| Formula | Space group | System | Method | Remark | Result | expt. |
|---|---|---|---|---|---|---|
| V11Pt | Immm | - | PET-OMAD-S (machine-learned potential) | - | mean atomic volume 13.0 Å^3/atom | - |
| Cd2HgZnS4 | I-42m | - | WC | - | directionally averaged hole effective mass (harmonic mean) 0.224 mₑ | - |
| TaWMoSe6 | Cm | - | optPBE-vdW | - | density of states within about 0.4 eV of the Fermi energy 0.376 states/eV per atom | - |
| Sc4IrAl3 | Pmmm | neutral aluminum vacancy (V_Al) (next to 6 Al and 8 Sc), 32-atom host supercell | r2SCAN meta-GGA | - | mean outward relaxation of the nearest neighbours around the defect -0.038 Å; maximum displacement of a host atom from its unrelaxed position 0.158 Å | - |
| La2Pt2In | P4/mbm | - | SCAN | - | optical reflectance for 589 nm light 48.39 %; real refractive index (589 nm) 2.646; 589 nm extinction coefficient 2.686; real refractive index (193 nm) 1.437; 193 nm extinction coefficient 2.140 | - |
| palmierite-type Ba3Nb2O8 | - | lutetium replacing barium (Lu_Ba) (6-fold site), substitution level 1/12 | DFT-LDA | doubtful | total spin magnetic moment of the cell 0.002 μ_B; max. atomic spin moment ms 0.000 μ_B | - |
| LaCoBC | Cc | - | HSE06 hybrid DFT | doubtful: it includes the strain energy of another functional's geometry | alloy formation enthalpy from the Cc parent compounds LaCoC2 and LaCoB2 7.703 meV/atom | - |
| cristobalite silica | P4_12_12 | gold replacing silicon (Au_Si), Au doping level: 25% | AM05 | - | total spin magnetic moment of the cell 1 μ_B; max. atomic spin moment ms 0.213 μ_B | - |
| InGaAs2 | Pmm2 | - | HSE06 hybrid DFT | - | computed widest DOS gap near the Fermi level EF 0.694 eV; computed gap between the highest occupied and lowest unoccupied levels 0.694 eV | Ga0.5In0.5As (alloy): band gap 0.8 eV (polycrystal, 100 K, direct, n = 5e16 to 2.5e18 cm-3, photoconductivity) |
| Mg3Zn5S8 | P3m1 | N substituting for S (site 5 of 8), 1 in 24 | r2SCAN+D3(BJ) | doubtful: the moment doesn't fit the electron count, so bands are partly filled on this k-mesh | total spin magnetic moment of the cell 0.502 μ_B; max. atomic spin moment ms 0.286 μ_B | - |
| HfMoFe4 | F-43m | neutral antisite molybdenum on the hafnium sublattice (Mo_Hf), 24-atom supercell, referenced to the pure elements | HSE06 hybrid DFT | doubtful: it includes the strain energy of another functional's geometry | formation enthalpy 0.22 eV | - |
| BaGa2Ge2 | Cmcm | (010) face, 10.7-Å-thick slab | DFT (PBEsol) | - | γ_surf 0.72 J m-2 | - |
| ZrTi2V2N5 | I4/mmm | (110) face, 8.5-Å-thick slab | HSE06 hybrid DFT | doubtful: it includes the strain energy of another functional's geometry | γ_surf 1.10 J m-2 | - |
| CdZnTe2 | P3m1 | neutral antisite zinc on the cadmium sublattice (Zn_Cd), 36-atom host supercell | AM05 | - | computed widest DOS gap near the Fermi level EF 0.693 eV; computed gap between the highest occupied and lowest unoccupied levels 0.693 eV | - |
| ZrFe10Si2 | C2/m | neutral antisite iron on the silicon sublattice (Fe_Si), 26-atom host supercell | r2SCAN meta-GGA | - | density of states within about 0.4 eV of the Fermi energy 0.554 states/eV per atom; spin polarization around the Fermi energy -23.35 %; total spin magnetic moment of the cell 50 μ_B; max. atomic spin moment ms 2.880 μ_B | - |
| SrMg5Y4 | P4/mmm | lanthanum replacing yttrium (La_Y) (next to 8 Mg and 6 Y), substitution level 1/16 | r2SCAN meta-GGA | - | energy of substitution 0.07 eV | - |
| KHI2 | I4/mcm | - | DFT-LDA | - | θD from elastic constants 138.5 K | - |
| Y2Rh2In | Immm | - | r2SCAN meta-GGA | - | density of states within about 0.2 eV of the Fermi energy 0.582 states/eV per atom | - |
| Ru3CuAl2 | P-3m1 | (10-10) face, 10.9-Å-thick slab | r2SCAN+D3(BJ)-ATM | - | workfunction 4.70 eV | - |
| HgZn4SeTe4 | R3m | (11-20) face, 8.6-Å-thick slab | HSE06 hybrid DFT | - | computed Eg 2.19 eV | - |
| Zr2VTe6 | - | neutral Te vacancy (next to 1 V and 2 Zr) in a sheet, 27-atom cell, from the pure elements | DFT (PBEsol) | - | formation enthalpy 2.16 eV | - |
| MgGa5 | C2/m | (100) surface, 9.1 Å film | r2SCAN meta-GGA | doubtful: it includes the strain energy of another functional's geometry | γ_surf 0.54 J m-2 | - |
| NbSn2S6 | C2/m | - | HISS | - | density of states within about 0.2 eV of the Fermi energy 0.171 states/eV per atom | - |
| Au3SnBi3 | - | (10-11)-cut slab, thickness: approx. 14 Å, indexing: ordered cell, substitution: Sb for outermost Bi | DFT (PBEsol) | - | mean nearest-neighbor separation 2.776 Å; vertical height h between the lowest and highest atoms 11.18 Å; first-neighbor distance from a substitutional site to the film's host atoms 2.680 Å | - |